Calculated properties

Within ωB97M-V//ωB97X-D3(BJ), gaseous VH(vinyl)3 (name: hydridotrivinylvanadium) is found to have a weight of V-centered 3d orbitals in the rearranged anion's excess-electron orbital of 92 %, a weight of C-centered 2p orbitals in the rearranged anion's excess-electron orbital of 6 % and a root-mean-square (RMS) radius of the attached electron's orbital in the structurally rearranged anion of 1.2 Å.